First-principles data

C₆H₁₈Cr₂N₁₂ [R3̄, no. 148], +1.6% [11̄00] uniaxial strain by HSE06 → calculated energy gap 4.69 eV
NbMoW₂Ru₄Co₈ [I4mm, no. 107] by v2-sregTM → calculated energy gap 0.00 eV
Ag₂PtF₆ [P3̄m1, no. 164] by HSE06@PBE → calculated energy gap 3.84 eV
PbBeZn₂Se₄ [P3m1, no. 156] by r2SCANh → calculated energy gap 1.10 eV
Al₂B₆N₅P₃ [P3m1, no. 156], -1% [11̄00] uniaxial strain by LDA (remark: doubtful: the gap is so narrow that the bands may be crossed or inverted) → calculated energy gap 0.06 eV
Fe₂Pt₃Pd₇ [C2/m, no. 12] by HSE06 → calculated energy gap 0.00 eV
Fe3Ge [Fm-3m], +2% biaxial strain in the (110) plane, other dimensions held by r2SCAN → calculated energy gap 0.00 eV
Rb₃TcO₄ [I4̄2m, no. 121] by mBJ → calculated energy gap 1.62 eV